First-principles data

high quartz (SiO2) was studied in DFT (r2SCAN), where its relative energy vs. the P41212 polymorph equals 2.03 meV per atom.